compound & space group & system & method & remark & result & experiment \\
\hline
SnSi$_4$C$_3$Ge$_2$ & Cm & As atom occupying a Ge lattice site (site 2 of 2), substituted fraction x = 1/6 & GGA-PBE & - & length of lattice vector a 6.068 Å; cell length b 3.503 Å; unit-cell edge length c 14.94 Å; ⟨d$_{NN}$⟩ (dopant site, 4-fold coordination) 2.348 Å; relative variation of the volume per atom 0.118 % & - \\
PbSiGe$_2$ & P3m1 & neutral Pb vacancy (next to 4 Ge), 32-site supercell & r²SCAN & - & near-Fermi-level density of states (DOS, window half-width ≈ 0.4 eV) 0.262 states/eV per atom & - \\
Na$_2$SeO$_4$ & Fddd & (0 1 0) surface plane, t$_{film}$ = 10.4 Å & vdW-DF-cx & doubtful: it includes the strain energy of another functional's geometry & surface energy 0.56 J/m² & - \\
Sn$_2$GeSi & P3m1 & - & DFT-LDA & - & near-Fermi-level density of states (DOS, window half-width ≈ 0.4 eV) 0.139 states/eV per atom & - \\
GaAlNP & Pmm2 & Cd atom occupying a Ga lattice site, substituted fraction x = 1/8 & r2SCAN+D3(BJ)-ATM & - & near-Fermi-level density of states (DOS, window half-width ≈ 0.4 eV) 0.106 states/eV per atom & - \\
In4TeSSe2 & Cm & - & PBE+D3(BJ) & - & ρ$_{calc}$ 5.361 g cm⁻³; nearest-neighbor distance averaged over all atoms 2.643 Å; length of lattice vector a 16.89 Å; cell length b 4.082 Å; unit-cell edge length c 7.030 Å; cell angle beta (conventional cell) 96.84 ° & - \\
hexagonal RbMgF$_3$ & - & neutral F vacancy (site 2 of 2), 30-site supercell & GGA-PBEsol & - & mean outward displacement of first-shell atoms from the defect site 0.062 Å; largest host-atom relaxation distance 0.070 Å & - \\
Pt & Fm-3m & (110) surface, 20.8 Å film & r2SCAN+rVV10 & doubtful: it includes the strain energy of another functional's geometry & surface energy 2.54 J/m² & Pt (Fm-3m): mean surface energy 2.28 J/m² (polycrystal) \\